Simulation summary

monoclinic BGa2InSb4 (Pm) was studied in r2SCAN+D4 (remark: doubtful: the average over energy may be far from the value at the Fermi level itself, and can even change the other way), where its density of states N(E) averaged over approximately EF ± 0.2 eV equals 0.039 states/eV per atom.
Within PET-MAD-S 1.6 (machine-learned potential), rhombohedral ordered LiHgP0.5Sb0.5 (R3m) is found to have a lowest Γ-point phonon frequency excluding acoustic modes (imaginary reported as negative) of 22.25 cm-1.
triclinic BF4H3O (P-1) (pressurized to 3 GPa) was studied in LDA, where its theoretical Eg (direct) equals 8.126 eV.
Within LDA, trigonal Hf2SSe5Ti (P3m1) is found to have a density of states N(E) averaged over approximately EF ± 0.2 eV of 0.146 states/eV per atom.